DFT results

compound  symmetry  functional  result
Na1 O6 V1 W1  Cc  at 0 K, r2SCAN  largest clamped electro-optic coefficient 23.10 pm/V; clamped (n³r)_max 230.5 pm/V; maximum ratio of clamped n³r to the dielectric constant in the field direction 8.87 pm/V
Cd1 N3 Na1 O6  R3  at 0 K, r2SCAN  largest clamped electro-optic coefficient 4.34 pm/V; maximum clamped electro-optic figure of merit n³r 18.5 pm/V; clamped (n³r/ε)_max with ε along the field 2.60 pm/V
ZnCN₂ (zinc carbodiimide)  R3m  at 0 K, r2SCAN  largest clamped electro-optic coefficient 3.22 pm/V; maximum clamped electro-optic figure of merit n³r 32.8 pm/V; clamped (n³r/ε)_max with ε along the field 4.57 pm/V
Ba1 H2 O14 P4 Si1  P1̄  at 0 K, the Pockels tensor  largest clamped electro-optic coefficient 0.00 pm/V; maximum ratio of clamped n³r to the dielectric constant in the field direction 0.00 pm/V; clamped (n³r)_max 0.0 pm/V